First-principles data

* zinc-blende ZnSe [F-43m], Ag on Zn's site, in its lowest form at each charge: DFT-HSE06 (remark: not checked against measurements) isotropic principal value of the elastic dipole (positive if it expands the crystal) (charge -1, Fermi level at the valence band top) 2.8 eV
* mono-Br-terminated Ge(111), one Br per top-layer Ge, etch step (*Ge)3GeBr + H2O(g) + H2O(g) → (*Ge)3Ge(OH) + HBr(g) + H2O(g) (H2O replacing Br, with a second H2O as the proton's relay), surface area of 1.25 nm² per cell: ωB97M-V//r2SCAN+rVV10 with a CCSD(T) cluster correction (remark: r2SCAN+rVV10 missed its lab check on barriers; a higher saddle may lie on the way) activation barrier (from the adsorbed state) 1.53 eV, transition-state energy (relative to the separated reactants) 1.05 eV, reverse barrier (from the adsorbed products) 0.94 eV